DFT results

* AlNbO4 (space group Pbcn), (010) surface, 11.3 Å film: revPBE ionization energy 6.51 eV
* Pb5S4Se (space group R-3m), (11-20) surface, 8.4 Å film: LDA ionization energy 4.69 eV
* BiS2 (space group C2/m), (001) surface, 22.0 Å film: PBEsol ionization energy 4.89 eV
* Cd$_2$PCl (space group R3m, rhombohedral), (11$\bar{2}$0) surface, 6.5 Å slab: r²SCAN ionization energy 5.55 eV